r²SCAN predicts that Li2CuPS4 (I-4) has a softest optical mode frequency at q = 0 (negative if unstable) of 90.01 cm⁻¹, a one-third of the trace of the high-frequency dielectric tensor of 5.214, a directionally averaged long-wavelength refractive index of 2.283 and a refractive index difference ne − no of 0.140.

HISS gives La5TiIn2N2 (I4/mmm) a softest optical mode frequency at q = 0 (negative if unstable) of 15.30 cm⁻¹.

PBEsol gives CaOCl (C2/m, No. 12) a softest optical mode frequency at q = 0 (negative if unstable) of 81.60 cm⁻¹, a one-third of the trace of the high-frequency dielectric tensor of 2.993, a Tr(κL)/3 at 300 K of 3.618 W/m-K, a directionally averaged lattice thermal conductivity at 300 K without isotope scattering of 3.644 W/m-K and a directionally averaged long-wavelength refractive index of 1.730.

HSE06 gives B2 ruthenium aluminide (uniaxial [111] strain of -4.5%) a softest optical mode frequency at q = 0 (negative if unstable) of 302.0 cm⁻¹.

rVV10 gives ReSeTe (P3m1, No. 156) (lattice parameters set to CrSeTe values) a softest optical mode frequency at q = 0 (negative if unstable) of 104.1 cm⁻¹.

r²SCAN gives Fe6ZnSi (P4/mmm, No. 123) a softest optical mode frequency at q = 0 (negative if unstable) of 67.50 cm⁻¹.

PBEsol predicts that V3W5 (Im-3m, No. 229) (under biaxial strain of -1.5% in the (110) plane) has a softest optical mode frequency at q = 0 (negative if unstable) of 149.5 cm⁻¹.

PBEsol gives Pb2SiGe3 (Cm) (at 2 GPa) a softest optical mode frequency at q = 0 (negative if unstable) of 33.71 cm⁻¹.

HSE06 predicts that Mg2NiPd (Fm-3m, No. 225) (lattice parameters set to Mg2NiCu values) (remark: doubtful: the cells may be in different spin or electronic states, so their differences needn't come from the stated change) has a softest optical mode frequency at q = 0 (negative if unstable) of 141.7 cm⁻¹.

rVV10 predicts that SnPtS2Se2 (C2/m, No. 12) (uniaxial [001] strain of +1.6%) has a softest optical mode frequency at q = 0 (negative if unstable) of 78.38 cm⁻¹.

SevenNet-0+D3(BJ) (machine-learned potential) gives ordered In0.6Al0.4P0.4Sb0.6 (R3m, No. 160) a softest optical mode frequency at q = 0 (negative if unstable) of 17.04 cm⁻¹.

MACE-MPA-0 (machine-learned potential) predicts that Li2GaBSe4 (I-4) has a softest optical mode frequency at q = 0 (negative if unstable) of 71.63 cm⁻¹.

PET-OMAD-S (machine-learned potential) predicts that NbTa2C2 (R-3m) (on the lattice of NbV2C2) has a softest optical mode frequency at q = 0 (negative if unstable) of 122.1 cm⁻¹.

PET-MAD-S 1.6 (machine-learned potential) gives PtRhB2 (I-4m2, No. 119) (external pressure of 3 GPa) a softest optical mode frequency at q = 0 (negative if unstable) of 130.7 cm⁻¹.

r²SCAN gives Mo2TiSi3 (Amm2) (-0.75% uniaxial strain along [010]) a softest optical mode frequency at q = 0 (negative if unstable) of 113.0 cm⁻¹.

LDA gives GaIn3Sb3As (Pmm2) a softest optical mode frequency at q = 0 (negative if unstable) of 34.02 cm⁻¹.